{"formula": "ordered Mg0.2Cd0.4Zn0.4O", "sg": "Cm", "case": "Ga_Zn center (site 2 of 2), site fraction 1/6", "xc": "DFT (PBEsol)", "substitution energy [eV]": -1.07}
{"formula": "zinc-blende GaP", "sg": "F-43m", "case": "W_Ga center, site fraction 1/16", "xc": "r²SCAN+D3(BJ)", "substitution energy [eV]": 3.13}
{"formula": "Zn3Se2Te", "sg": "P3m1", "case": "Br substituting for Se (site 1 of 2), 1 in 8", "xc": "DFT (r2SCAN)", "substitution energy [eV]": 1.48}
{"formula": "calcium zirconium iridium silicide (CaZrIr4Si4)", "sg": "P4/mmm", "case": "Al_Si center (site 2 of 2), site fraction 1/16", "xc": "DFT (PBEsol)", "substitution energy [eV]": 0.70}
{"formula": "Ca-Rh-Zn compound Ca3RhZn3", "sg": "P-1", "case": "Ga_Zn center (3-fold site), site fraction 1/12", "xc": "hybrid DFT (HSE06)", "substitution energy [eV]": -0.61}
{"formula": "In3AlPAs3", "sg": "Pm", "case": "Pb substituting for Al, 1 in 4", "xc": "SOGGA", "remark": "doubtful: it includes the strain energy of another functional's geometry", "substitution energy [eV]": 1.42}
{"formula": "TiCoNiGa", "sg": "F-43m", "case": "Hf substituting for Ti, 1 in 8", "xc": "PET-OMat-S (machine-learned potential)", "substitution energy [eV]": 0.11}
{"formula": "CdGaSbSe", "sg": "R3m", "case": "Te_Sb center, site fraction 1/13", "xc": "SevenNet-l3i5 (machine-learned potential)", "substitution energy [eV]": -0.31}
{"formula": "WPt2", "sg": "Immm", "case": "Mg substituting for W, 1 in 9", "xc": "hybrid DFT (HSE06)", "substitution energy [eV]": -0.68}
{"formula": "ordered Sc0.25In0.5Ga0.25N", "sg": "R3m", "case": "Si_In center (site 2 of 2), site fraction 1/8", "xc": "hybrid DFT (HSE06)", "remark": "doubtful: it includes the strain energy of another functional's geometry", "substitution energy [eV]": 0.30}
{"formula": "V-W-Sn compound VWSn", "sg": "I4/mmm", "case": "Ta_V center, site fraction 1/10", "xc": "DFT (PBEsol)", "substitution energy [eV]": 0.34}
{"formula": "silver zinc tin sulfide (Ag2ZnSnS4)", "sg": "I-42m", "case": "Se_Ag center, site fraction 1/10", "xc": "PET-OMat-S (machine-learned potential)", "substitution energy [eV]": 1.69}
{"formula": "Pd-In compound Pd7In", "sg": "Fm-3m", "case": "Hg_In center, site fraction 1/4", "xc": "MS-B86bl", "remark": "doubtful: it includes the strain energy of another functional's geometry", "substitution energy [eV]": 1.37}
{"formula": "silver tin titanium sulfide (Ag2SnTiS4)", "sg": "Pmn2_1", "case": "Bi_Sn center, site fraction 1/4", "xc": "WC", "remark": "doubtful: it includes the strain energy of another functional's geometry", "substitution energy [eV]": 0.85}
{"formula": "tungsten oxide (WO3)", "sg": "P-42_1m", "case": "Li_W center, site fraction 1/8", "xc": "SCAN+rVV10", "remark": "doubtful: it includes the strain energy of another functional's geometry", "substitution energy [eV]": 8.70}
{"formula": "Mo2SSe3", "sg": "Pmm2", "case": "Cr substituting for Mo (site 3 of 4), 1 in 8", "xc": "LAK", "remark": "doubtful: it includes the strain energy of another functional's geometry", "substitution energy [eV]": 1.62}
{"formula": "lanthanum aluminum nitride (La9Al3N2)", "sg": "P-3m1", "case": "Cd_Al center (site 2 of 2), site fraction 1/6", "xc": "hybrid DFT (HSE06)", "remark": "doubtful: it includes the strain energy of another functional's geometry", "substitution energy [eV]": 0.20}
{"formula": "cubic RbMgCl3", "case": "Cu_Mg center, site fraction 1/7", "xc": "MACE-MPA-0 (machine-learned potential)", "substitution energy [eV]": 4.45}
{"formula": "stannite-type Cu2ZnGeTe4", "case": "Sn_Ge center, site fraction 1/4", "xc": "SevenNet-0 (machine-learned potential)", "substitution energy [eV]": -0.27}
{"formula": "rubidium thorium lead sulfide (Rb2ThPbS4)", "sg": "P2/m", "case": "Sn_Pb center, site fraction 1/4", "xc": "DFT (r2SCAN)", "substitution energy [eV]": 0.63}
{"formula": "Sn2SiGe3", "sg": "P1", "case": "Sb substituting for Ge (site 3 of 6), 1 in 12", "xc": "TM", "remark": "doubtful: it includes the strain energy of another functional's geometry", "substitution energy [eV]": 0.58}
{"formula": "vanadium hafnium tantalum carbide (VHf2TaC4)", "sg": "R-3m", "case": "Ti_Hf center, site fraction 1/8", "xc": "DFT (PBEsol)", "substitution energy [eV]": 0.15}
{"formula": "LaScGeO5", "sg": "C2/c", "case": "Y substituting for La, 1 in 4", "xc": "PET-OMat-S (machine-learned potential)", "substitution energy [eV]": 0.31}
{"formula": "Mg2SiO4", "sg": "P-3m1", "case": "Bi_Si center, site fraction 1/6", "xc": "optB86b-vdW", "remark": "doubtful: it includes the strain energy of another functional's geometry", "substitution energy [eV]": 7.57}
{"formula": "HfSeTe", "sg": "P3m1", "case": "As_Se center (site 1 of 4), site fraction 1/16", "xc": "r²SCAN+D3(BJ)", "substitution energy [eV]": 2.03}
{"formula": "Zr-Pt-Ag compound ZrPt2Ag", "sg": "I4/mmm", "case": "Ir_Pt center, site fraction 1/16", "xc": "DFT (PBEsol)", "substitution energy [eV]": 0.72}
{"formula": "Sc5AgS8", "sg": "I-4m2", "case": "Se substituting for S (next to 4 Sc), 1 in 16", "xc": "MACE-MPA-0 (machine-learned potential)", "substitution energy [eV]": 0.34}
{"formula": "ordered Ga0.75Al0.25P0.25As0.75", "sg": "Pc", "case": "Be_Al center, site fraction 1/4", "xc": "r²SCAN+SOC", "remark": "doubtful: it includes the strain energy of another functional's geometry", "substitution energy [eV]": 0.98}
{"formula": "Sr2H3B5O11", "sg": "C2", "case": "F_O center (site 6 of 6), site fraction 1/22", "xc": "TM", "remark": "doubtful: it includes the strain energy of another functional's geometry", "substitution energy [eV]": 3.81}
{"formula": "gold cobalt sulfide (AuCoS2)", "sg": "P6_3/mmc", "case": "Pb_Co center, site fraction 1/8", "xc": "PET-OMat-S+D3(BJ) (machine-learned potential)", "substitution energy [eV]": 2.85}
{"formula": "CuGe2As3", "sg": "Cm", "case": "Se substituting for As (next to 2 Cu and 2 Ge), 1 in 15", "xc": "r²SCAN+SOC", "remark": "doubtful: it includes the strain energy of another functional's geometry", "substitution energy [eV]": 0.13}
{"formula": "titanium indium nitride (Ti5In2N3)", "sg": "R-3m", "case": "Ge_In center, site fraction 1/8", "xc": "DFT (PBEsol)", "substitution energy [eV]": -0.24}